{"compound": "2H-molybdenum disulphide", "space_group": "P6₃/mmc", "system": "sodium-for-molybdenum substitution", "method": "r²SCAN+rVV10", "Bader charge on Na for defect charge state q = 0 [e]": 0.81, "Bader charge on Na for defect charge state q = -3 [e]": 0.81}